First-principles data

scalar-relativistic MP2 run on pair of neutral Zr and Ag atoms in vacuum, lowest electronic state found, head-on collision, by centre-of-mass energy (remark: not checked against measurements) finished: r_min(E = 1 eV) = 2.024 Å, r_min(E = 3 eV) = 1.891 Å, r_min(E = 10 eV) = 1.666 Å, r_min(E = 30 eV) = 1.425 Å, r_min(E = 100 eV) = 1.152 Å, r_min(E = 300 eV) = 0.919 Å